Simulation summary

Within r2SCAN+rVV10 and r2SCAN, luzonite-type In0.25Ga0.75As (remark: signs depend on the cell's orientation) is found to have a piezoelectric constant d14 of -3.4 pC/N. Sr2Si5N8 (space group Pmn2_1) was studied in r²SCAN, where its static relative permittivity equals 12. Within r²SCAN, half-Heusler YPdBi (remark: may be too low, without LO-TO splitting) is found to have an upper limit of the phonon spectrum of 174 cm^-1. PdSb2 (space group Pa-3) was studied in HSE06 + spin-orbit coupling, where its S_undoped(300 K) with DOS scattering equals 7 μV K⁻¹, its S_undoped(600 K) with DOS scattering equals 11 μV K⁻¹ and its S_undoped(900 K) with DOS scattering equals 11 μV K⁻¹. Conduction electrons in SrLaScO4 (space group Cmc2_1) was studied in HSE06 + spin-orbit coupling, where its Seebeck coefficient at 300 K and a carrier concentration of 1e+18 cm⁻³ equals -482 μV K⁻¹, its Seebeck coefficient at 300 K and a carrier concentration of 1e+19 cm⁻³ equals -289 μV K⁻¹, its Seebeck coefficient at 300 K and a carrier concentration of 1e+20 cm⁻³ equals -130 μV K⁻¹ and its Seebeck coefficient at 300 K and a carrier concentration of 1e+21 cm⁻³ equals -48 μV K⁻¹. Within r²SCAN, La2Pd6Zn (space group P-3m1) is found to have a Tc (μ* = 0.10) of 0.00 K and a Tc (μ* = 0.16) of 0.00 K. Ba4Sn3O10 (space group Cmce) was studied in r²SCAN, where its static relative permittivity equals 25. Within r2SCAN+rVV10, ordered Ba0.5Ca0.5Te (space group R-3m) (evaluated at temperature T = 300 K) is found to have a 3rd-order/2nd-order force ratio in percent for thermal displacements with classical statistics of 20, a percentage contribution of four-phonon processes to the scattering of heat-carrying phonons of 11 and a percentage of lattice thermal conductivity from wave-like tunnelling of 2. Within r²SCAN, SrCaZnN2 (space group I4mm) (remark: without LO-TO splitting) is found to have a highest-frequency Γ mode without LO–TO splitting of 693 cm^-1. orthorhombic perovskite SmRhO3 (evaluated at temperature T = 300 K) was studied in r²SCAN, where its 50% quantile of the κL-weighted phonon frequency distribution for a 100 nm grain size equals 92 cm^-1 and its 90% quantile of the κL-weighted phonon frequency distribution for a 100 nm grain size equals 246 cm^-1. Li2W2O7 (space group P-1) (evaluated at temperature T = 600 K) was studied in r²SCAN, where its 3rd-order/2nd-order force ratio in percent for thermal displacements with classical statistics equals 21, its percentage contribution of four-phonon processes to the scattering of heat-carrying phonons equals 15 and its percentage of lattice thermal conductivity from wave-like tunnelling equals 25. Sc4Ti3O12 (space group P1) (at 300 K) was studied in r²SCAN, where its 50% quantile of the κL-weighted phonon frequency distribution for a 100 nm grain size equals 80 cm^-1 and its 90% quantile of the κL-weighted phonon frequency distribution for a 100 nm grain size equals 340 cm^-1. Within r2SCAN + spin-orbit coupling, conduction electrons in Cs2ZrSe3 (space group Cmcm) is found to have a Seebeck coefficient at 900 K and a carrier concentration of 1e+18 cm⁻³ of -673 μV K⁻¹, a Seebeck coefficient at 900 K and a carrier concentration of 1e+19 cm⁻³ of -475 μV K⁻¹, a Seebeck coefficient at 900 K and a carrier concentration of 1e+20 cm⁻³ of -275 μV K⁻¹ and a Seebeck coefficient at 900 K and a carrier concentration of 1e+21 cm⁻³ of -66 μV K⁻¹. ordered CuAlSe0.5S1.5 (space group C2) was studied in r²SCAN, where its elastic constant C46 equals -0.3 GPa. Within r²SCAN, Sr2MnN3 (space group Cmce) is found to have an rms displacement of Sr along the a axis at 298 K of 0.091 Å, a Sr rms displacement from equilibrium along b, ⟨u_b²⟩^(1/2), at 298 K of 0.081 Å, a u_rms,∥c(Sr, 298 K) of 0.077 Å, an rms displacement of Mn along the a axis at 298 K of 0.062 Å, a Mn rms displacement from equilibrium along b, ⟨u_b²⟩^(1/2), at 298 K of 0.067 Å and a u_rms,∥c(Mn, 298 K) of 0.060 Å. Within HSE06 + spin-orbit coupling, Sr3In5 (space group Cmcm) is found to have a Seebeck coefficient at zero doping and T = 300 K of 5 μV K⁻¹, a Seebeck coefficient at zero doping and T = 600 K of 12 μV K⁻¹ and a Seebeck coefficient at zero doping and T = 900 K of 19 μV K⁻¹.